* C14H10N2O9Re2 (P-1): r2SCAN+rVV10 average QTAIM charge of N -1.26 e, average QTAIM charge of H 0.08 e, average QTAIM charge of Re 1.21 e, average QTAIM charge of C 0.71 e, average QTAIM charge of O -1.19 e
* Na3UF8 (I4/mmm, No. 139): r2SCAN+U average QTAIM charge of Na 0.92 e, average QTAIM charge of U 3.20 e, average QTAIM charge of F -0.74 e
* LaYAgZn (P4mm): DFT (r2SCAN) average QTAIM charge of La 1.17 e, average QTAIM charge of Y 1.53 e, average QTAIM charge of Ag -1.39 e, average QTAIM charge of Zn -1.32 e
* In3Ga8 (Immm, No. 71): DFT (r2SCAN) average QTAIM charge of In 0.32 e, average QTAIM charge of Ga -0.12 e
* TmCo6Ge6 (P6/mmm, No. 191): DFT (r2SCAN) average QTAIM charge of Tm 1.58 e, average QTAIM charge of Co -0.15 e, average QTAIM charge of Ge -0.11 e
* Fe2GaSi (Pm-3m, No. 221): DFT (r2SCAN) average QTAIM charge of Fe -0.37 e, average QTAIM charge of Ga 0.34 e, average QTAIM charge of Si 0.40 e
* TiPtAuAl (F-43m, No. 216): DFT (r2SCAN) average QTAIM charge of Ti 1.57 e, average QTAIM charge of Pt -1.94 e, average QTAIM charge of Au -1.44 e, average QTAIM charge of Al 1.81 e
* NaTlPb2Cl6 (R3, No. 146): r2SCAN+rVV10 average QTAIM charge of Na 0.89 e, average QTAIM charge of Tl 0.75 e, average QTAIM charge of Pb 1.34 e, average QTAIM charge of Cl -0.72 e
* Ho2OsB6 (Pbam, No. 55): DFT (r2SCAN) average QTAIM charge of Ho 1.66 e, average QTAIM charge of Os -0.13 e, average QTAIM charge of B -0.53 e
* BiZnCrO5 (P21/c): r2SCAN+U average QTAIM charge of Bi 1.97 e, average QTAIM charge of Zn 1.43 e, average QTAIM charge of Cr 2.09 e, average QTAIM charge of O -1.10 e
* V5GeSi2 (I4/mcm, No. 140): DFT (r2SCAN) average QTAIM charge of V 0.77 e, average QTAIM charge of Ge -1.37 e, average QTAIM charge of Si -1.23 e
* TmNiGe3 (Cmmm, No. 65): DFT (r2SCAN) average QTAIM charge of Tm 1.63 e, average QTAIM charge of Ni -0.57 e, average QTAIM charge of Ge -0.35 e